Simulation summary

| formula | symmetry | theory | remark | result |
|---|---|---|---|---|
| NaLiNH | Pnma | r²SCAN shifted to the HSE06 gap | - | index of refraction for a-polarized light (589 nm) 2.13; refractive index for 589 nm light polarised parallel to the b-axis 2.10; index of refraction along c at a wavelength of 589 nm 1.78 |
| CaBiF₅ | P2₁/c | r²SCAN shifted to the HSE06 gap | - | refractive index for 589 nm light polarised at an angle of 11° to the a-axis 1.64; refractive index for 589 nm light polarised parallel to the b-axis 1.68; refractive index at 589 nm at 13° to the c axis 1.68 |
| ordered Ba₀.₇₅Ca₀.₂₅Ag | P4/mmm | r²SCAN | - | volume-specific absorption cross-section σ_abs/V of a small sphere in H₂O (400–700 nm) 24 μm²/μm³; volume-specific absorption cross-section σ_abs/V of a small sphere in H₂O (700–1350 nm) 15 μm²/μm³ |
| CaPd₂PtB | P4mm | r²SCAN | - | volume-specific absorption cross-section σ_abs/V of a small sphere in H₂O (400–700 nm) 16 μm²/μm³; volume-specific absorption cross-section σ_abs/V of a small sphere in H₂O (700–1350 nm) 5.4 μm²/μm³ |
| TlHgAsS₃ | Cmce | r²SCAN+rVV10 | - | linear pressure coefficient of E_g -133 meV/GPa; computed bandgap volume deformation potential α_V 3.78 eV; computed change in the smallest direct energy gap per unit volumetric strain 0.94 eV; bulk modulus (K) 28.3 GPa |
| Pd₇AgP₂ | I4/mmm | r²SCAN | - | average interband contribution to Im(ε) in the 800–2500 nm range 39 |
| Ni₃OF₅ | P2₁ | r²SCAN+U shifted to the HSE06 gap | - | refractive index extrapolated to infinite wavelength 1.68; high-frequency dielectric constant 2.81; RI at 589 nm 1.73; long-wavelength Δn 0.051; Δn(589 nm) 0.061; Abbe coefficient 15 |
| RuPtAs₆ | C2/m | r²SCAN | - | avg. Bader vol. (Ru) 16.8 Å3; avg. Bader vol. (Pt) 20.2 Å3; avg. Bader vol. (As) 19.6 Å3 |
| K₃TlSc₂O₆ | C2/m | r²SCAN | - | computed E_g 2.8 eV |
| Ca5Ag2Cd | I4/mcm | r²SCAN | metallic, and in good metals electrons carry most of the heat | ratio of bulk modulus to shear modulus 2.15; P-wave velocity V_P 3.70 km/s; sound velocity v_T (shear mode) 1.98 km/s; Debye sound velocity v_D 2.21 km/s; Debye temperature 211 K; minimal lattice thermal conductivity (k_min) 0.44 W/(m·K) |
| Sc₅TiPt₆ | Immm | r²SCAN | - | intensity reflection coefficient at 450 nm 20 %; intensity reflection coefficient at 550 nm 53 %; intensity reflection coefficient at 633 nm 61 %; intensity reflection coefficient at 650 nm 62 % |
| V₁₂PtAl₃ | Pmmm | r²SCAN | - | shortest V–V bond length 2.31 Å; distance between the nearest vanadium and aluminum atoms 2.64 Å; distance between the nearest vanadium and platinum atoms 2.65 Å |
| Au₁₀Al₂Bi | Fmmm | r²SCAN | - | unscreened intraband plasma energy 5.17 eV; lowest unscreened intraband plasma energy over electric-field directions 4.55 eV; Q_LSP (−ε′/ε″) at 633 nm 0.91; percentage of solar radiation absorbed by an opaque slab 27 %; VLT (10 nm film) 26 %; energy width ΔE of the hyperbolic window 0.00 eV |
| La₄PtAg₃ | Pmm2 | r²SCAN | - | Im ε_inter at ħω = 0.5 eV 77; Im ε_inter at ħω = 0.75 eV 45; Im ε_inter at ħω = 1 eV 34; Im ε_inter at ħω = 1.25 eV 26; Im ε_inter at ħω = 1.5 eV 18; Im ε_inter at ħω = 2 eV 9.1 |
| Ba₅V₃O₁₂Cl apatite | - | r²SCAN shifted to the HSE06 gap | - | refractive index extrapolated to infinite wavelength 1.88; high-frequency dielectric constant 3.54; RI at 589 nm 1.92; long-wavelength Δn 0.005; Δn(589 nm) 0.004; Abbe coefficient 35 |
| CuAuSe₃S | P2₁/m | r²SCAN | - | 3p-projected electron count per S site in the occupied bands 4.7; sulfur 3p band centre (filled states only, valence band top at zero) -3.61 eV |
| Ca₂Cu₂US₅ | C2/m | r²SCAN | - | size of the Cu NMR quadrupolar coupling C_Q 11.4 MHz; maximum copper nuclear quadrupole resonance (NQR) frequency 5.74 MHz |
| MnGa₂Se₄ | P4̄2m | r²SCAN+rVV10 | - | formation energy from the elements -0.8 eV/atom |
| YCoRuB₂ | I4̄m2 | r²SCAN | - | g(E_F) 0.20 per eV per atom |
| Rb2CrI2Cl2 | Cmce | r²SCAN+U+rVV10 shifted to the HSE06 gap | - | optical absorption edge at 1 μm⁻¹ (direct transitions only) 2.89 eV; computed onset energy in excess of the band gap E_g 0.00 eV; optical absorption edge at 10 μm⁻¹ (direct transitions only) 2.96 eV; α_direct at λ = 589 nm 0.00 per μm; ideal PCE at 0.5 μm absorber thickness (direct transitions only) 5.7 % |
| MnNiPtZn | I4̄m2 | r²SCAN | metallic, and in good metals electrons carry most of the heat | ratio of bulk modulus to shear modulus 2.47; P-wave velocity V_P 4.75 km/s; sound velocity v_T (shear mode) 2.44 km/s; Debye sound velocity v_D 2.73 km/s; Debye temperature 344 K; minimal lattice thermal conductivity (k_min) 0.96 W/(m·K) |
| BaPd₃ | R3̄m | r²SCAN | - | formation energy from the elements -0.5 eV/atom |
| La₂Pd₄ZnGe₃ | P4̄m2 | r²SCAN | - | formation energy from the elements -0.9 eV/atom |
| Cs₂MnTiTe₄ | Fddd | r²SCAN+rVV10 | - | density-of-states mass of conduction electrons 1.6 m₀; effective density of states in the conduction band at room temperature 4.9e+19 cm^-3; gap to the next-higher conduction band in the same spin channel 0.00 eV; exchange splitting between the conduction band minima of the two spin channels 0.39 eV; effective hole mass 0.89 m₀; hole density-of-states effective mass 1.0 m₀ |